According to PBEsol on rescaled r²SCAN geometries, a freestanding 0.75 nm thick membrane with (110) surface orientation, made of NTi in Fm-3m, no. 225 (5 atomic layers thick, [1-10] transport direction, T = 300 K) (remark: not checked against measurements) has a ballistic electrical conductance per unit width with a rigid -0.2 eV shift of the Fermi level of 8.21 G₀/nm, a ballistic electrical conductance per unit width with a rigid -0.1 eV shift of the Fermi level of 8.21 G₀/nm, a ballistic electrical conductance per unit width with a rigid +0.1 eV shift of the Fermi level of 9.58 G₀/nm and a ballistic electrical conductance per unit width with a rigid +0.2 eV shift of the Fermi level of 9.07 G₀/nm.
At the CCSD(T)//ωB97X-D3(BJ) level, the gas-phase dissociative electron attachment e⁻ + SeMe(iPr) → SeMe⁻ + iPr (remark: not checked against measurements) shows a thermochemical threshold Eth(0 K) of 0.84 eV.
According to r²SCAN with HSE06 band edges, aluminum substituting for silicon in beta-N4Si3 (optimal growth conditions for doping, Al at -2.23 eV and Si at -1.6 eV on a chemical-potential scale where the pure elements are 0) (remark: not checked against measurements) has a formation energy (charge 0, Fermi level at VBM) of 2.04 eV, a formation energy (charge -1, Fermi level at VBM) of 2.91 eV and a formation energy with the Fermi level at midgap of 0.02 eV.
According to rev-vdW-DF2//r²SCAN+rVV10, the reaction Si3H8(g) → SiH(SiH3)2* + H* (dissociative adsorption) at the two atoms of the upper terrace's last dimer (bare Si and bare Si) on otherwise H-terminated Si(001)-(2×1) with rebonded SB steps (A = 4.73 nm² per surface cell) (remark: r2SCAN+rVV10 missed its lab check on barriers) has an Ea from the adsorbed state of 0.26 eV, an apparent barrier referenced to separated reactants of -0.26 eV, a ΔE‡_rev of 2.09 eV and an overall energy barrier (largest rise from any state to a later one) of 0.26 eV.